| Formula | Symmetry | Case | Method | Lowest optical phonon at the zone centre (negative if imaginary) [cm⁻¹] |
|---|---|---|---|---|
| ordered Ag2S0.5Se0.5 | Amm2, No. 38 | - | GGA-PBE | 31.20 |
| KTl2Bi | Fm-3m, No. 225 | - | GGA-PBE | 54.21 |
| YSc2AlN4 | C2/m, No. 12 | - | GGA-PBEsol | -68.21 |
| B11 ZrAg | - | biaxial ε_∥ = -1%, (100) plane | PET-OMAD-S (machine-learned potential) | 126.6 |
| SnSi5Ge6 | P3m1, No. 156 | - | PET-MAD-S 1.6 (machine-learned potential) | 38.64 |
| CoPtNi2 | Pmmm | - | MACE-MPA-0 (machine-learned potential) | 102.2 |
| rocksalt ScSb | - | under uniaxial strain of +2% in the [001] direction | SevenNet-0 (machine-learned potential) | 119.2 |
| CdMg3S2Se2 | P3m1 | - | PET-OMAD-S (machine-learned potential) | 34.27 |